formula & space group & case & functional & remark & result \\
\hline
Cr2TiTe2Se2 & Cm & -1.5% uniaxial strain along [100], other dimensions held & SOGGA11 & - & theoretical electronic band gap 0.00 eV \\
AgMgO$_{2}$PS$_{2}$ & C2, monoclinic & - & WC & - & theoretical lowest direct band-gap energy E$_{dir}$ 2.922 eV \\
ZrSi2 & Cmcm & +2.25% uniaxial strain along [100], other dimensions held & DFT (r2SCAN) & doubtful: the k-mesh, or the interpolation on it, may be too coarse & density of states within about 0.2 eV of the Fermi energy 0.256 states/eV per atom \\
In7GaSe4S4 & P3m1 & - & PET-MAD-S 1.6+D3(BJ) (machine-learned potential) & - & Hill shear modulus 16.70 GPa; VRH Young's modulus 42.62 GPa; second-order elastic constant C$_{11}$ 76.36 GPa; second-order elastic constant C$_{12}$ 26.91 GPa; second-order elastic constant C$_{13}$ 12.91 GPa; second-order elastic constant C$_{33}$ 43.24 GPa \\
Fe$_{2}$HfO$_{6}$Sr & P-6m2, hexagonal & - & DFT (PBEsol) & - & heat of formation -1.60 eV per atom \\
BiCa$_{2}$NbO$_{6}$ & C2/m, monoclinic & - & DFT (PBEsol) & - & heat of formation -2.57 eV per atom \\
Cd$_{5}$HgS$_{5}$Te & P3m1, trigonal & - & DFT (r2SCAN) & - & heat of formation -0.63 eV per atom \\
CaO$_{6}$Pb$_{2}$Ti & F-43m, cubic & - & DFT (LDA) & - & volume 13.0 Å³/atom \\